When Be2Ge2PBiAs2 (space group C2) is calculated with PBEsol+D3(BJ), the ΔHf is -0.03 eV atom⁻¹.

When Ag4SnBi (space group F-43m) is calculated with HSE06, the ΔHf is 0.07 eV atom⁻¹.

We ran HSE06 on In2B2PSb3 (space group R3m) and found that its ΔHf is 0.21 eV atom⁻¹.

We ran r2SCAN on CdPb3Sn2Se4Te2 (space group C2) and found that its ΔHf is -0.51 eV atom⁻¹.

We ran r2SCAN+rVV10+SOC on Ta2AgAl5 (space group P4/mmm) (remark: doubtful: it includes the strain energy of another functional's geometry) and found that its ΔHf is -0.10 eV atom⁻¹.

We ran r2SCAN on KLiCdS2 (space group P3m1) and found that its ΔHf is -1.24 eV atom⁻¹.

When In2B2PSbAs2 (space group Pm) is calculated with AM05, the ΔHf is 0.23 eV atom⁻¹.

We ran r2SCAN+D3(BJ) on CdHg2S3 (space group P3m1) (remark: doubtful: it includes the strain energy of another functional's geometry) and found that its ΔHf is -0.43 eV atom⁻¹.

When Si2GeAl (space group Cm) is calculated with PET-OMAD-S (machine-learned potential), the ΔHf is 0.17 eV atom⁻¹.

We ran r2SCAN+SOC on PdAlTe4 (space group C2/m) (remark: doubtful: it includes the strain energy of another functional's geometry) and found that its ΔHf is -0.33 eV atom⁻¹.

When Nb4CN3 (space group Amm2) is calculated with LDA, the ΔHf is -1.27 eV atom⁻¹.

When Mg2Cd2BeTe5 (space group R3m) is calculated with r2SCAN, the ΔHf is -0.69 eV atom⁻¹.

When ordered InP0.5As0.5 (space group R3m) is calculated with r2SCAN, the ΔHf is -0.38 eV atom⁻¹.

We ran PBEsol on Rb5NaO2Te (space group P4/mmm) and found that its ΔHf is -1.00 eV atom⁻¹.

When Ru2Ni2GeSi (space group P4mm) is calculated with LAK (remark: doubtful: it includes the strain energy of another functional's geometry), the ΔHf is -0.30 eV atom⁻¹.

When Mo3HfS7Te (space group P3m1) is calculated with LDA, the ΔHf is -1.18 eV atom⁻¹.

We ran PET-OMat-S (machine-learned potential) on Ti3Pt3Pb2Si (space group P3m1) and found that its ΔHf is -0.62 eV atom⁻¹.

We ran SevenNet-0 (machine-learned potential) on MgSi2 (space group R-3m) and found that its ΔHf is 0.08 eV atom⁻¹.

When ordered ScTe0.5S0.5 (space group P6_3/mmc) is calculated with LDA, the ΔHf is -1.79 eV atom⁻¹.

When Mo2Ru2CN (space group Pm) is calculated with r2SCAN, the ΔHf is 0.05 eV atom⁻¹.

When Sn2PbSi (space group R3m) is calculated with HSE06, the ΔHf is 0.23 eV atom⁻¹.

We ran r2SCAN on MnCo5Sb (space group P4/mmm) (remark: doubtful: it relaxed to a cell whose proportions differ from the given one's by over 8%) and found that its ΔHf is 0.17 eV atom⁻¹.

We ran vdW-DF3-opt1 on Ti2WRh3 (space group P4/mmm) and found that its ΔHf is -0.54 eV atom⁻¹.

When Sc3RuGa2Al3 (space group P-62m) is calculated with PET-OMat-S (machine-learned potential), the ΔHf is -0.65 eV atom⁻¹.

We ran PET-OMAD-S (machine-learned potential) on Ga5NAs4 (space group R3m) and found that its ΔHf is -0.18 eV atom⁻¹.

When KZnP (space group P63/mmc) is calculated with PET-OMat-S+D3(BJ) (machine-learned potential), the ΔHf is -0.45 eV atom⁻¹.

We ran r2SCAN on Sc2CuGa (space group P4/mmm) and found that its ΔHf is -0.49 eV atom⁻¹.

We ran SCAN on BaAuZn2Si (space group I4mm) (remark: doubtful: it includes the strain energy of another functional's geometry) and found that its ΔHf is -0.47 eV atom⁻¹.

We ran PBEsol on Hf3IrAl3Si2 (space group P-62m) and found that its ΔHf is -0.74 eV atom⁻¹.

We ran SevenNet-0 (machine-learned potential) on MgHg5SSe5 (space group Cm) and found that its ΔHf is -0.32 eV atom⁻¹.

When LaGaO3 (space group P63/mmc) is calculated with r2SCAN+D3(BJ), the ΔHf is -2.86 eV atom⁻¹.

When Pt3Se4Te2 (space group P3m1) is calculated with r2SCAN+rVV10 (remark: doubtful: it includes the strain energy of another functional's geometry), the ΔHf is -0.42 eV atom⁻¹.